Calculated properties

- Au2InBi2 (space group P21/m): SevenNet-0 (machine-learned potential) (remark: doubtful: it relaxed to a cell whose proportions differ from the given one's by over 8%) shear modulus (VRH average) 5.34 GPa, Hill-averaged Young's modulus 15.48 GPa, isotropic Poisson ratio (VRH) 0.448, longitudinal wave velocity of the polycrystalline aggregate 2.232 km/s, polycrystalline transverse sound velocity 0.682 km/s, Θ$_{D}$ (elastic) 77.33 K
- palladium arsenide (Pd$_{5}$As) (space group C2/m, No. 12): mBEEF calculated E$_{g}$ 0.0 eV [experiment: Pd5As (complex): band gap = 0 eV (a metal, no gap)]
- vanadium boride (V$_{3}$B$_{4}$) (space group Immm, No. 71), at p = 2 GPa: r2SCAN-L electronic DOS in a window of about ±0.2 eV centered on the Fermi energy 0.413 states/eV per atom
- C$_{10}$H$_{8}$ClNO$_{2}$S (space group P-1, No. 2): r2SCAN+D3(BJ) formation enthalpy -0.1 eV atom⁻¹
- Fe$_{3}$As$_{2}$O$_{8}$ (space group P-1, No. 2): HSE06 cell volume per atom 13 Å3/atom
- sodium lithium selenide (Na$_{3}$LiSe$_{4}$) (space group Amm2, No. 38): LDA (remark: doubtful: it includes the strain energy of another functional's geometry) formation enthalpy -0.7 eV atom⁻¹
- NaC12, sheet: SevenNet-l3i5 (machine-learned potential) formation enthalpy -0.1 eV atom⁻¹
- In$_{3}$GaNAs$_{3}$ (space group R3m, No. 160): r²SCAN lattice constant a 4.078 Å, unit-cell parameter c 40.26 Å, ρ 5.610 g/cm³, mean distance to the closest neighbouring atom 2.432 Å, shortest In nearest-neighbour distance 2.151 Å, longest In–neighbour distance in the first coordination sphere 2.620 Å